Computed values

| compound | space group | case | method | result | measured |
|---|---|---|---|---|---|
| NaCl-type strontium monotelluride | - | - | GGA-PBEsol | D_calc 4.939 g/cm3; average nearest-neighbour interatomic distance 3.307 Å; a-axis length 6.615 Å; ⟨d_NN⟩ (Sr site, 6-fold coordination) 3.307 Å | density = 4.83 g/cm³ (rock-salt), a = 6.66 Å (cF8) |
| RbCl (rubidium chloride) | Pm3̄m | (110)-plane biaxial strain: +1% | GGA-PBE | computed E_g^dir 5.157 eV | unstrained RbCl (NaCl structure, Fm-3m): band gap = 8.35 eV |
| RuCuAl2 | P4/mmm | - | PET-OMat-S (machine-learned potential) | K_0 154 GPa | - |
| Zr₃HfO₈ | P4̄m2 | - | HSE06@PBE | computed E_g^dir 6.234 eV | - |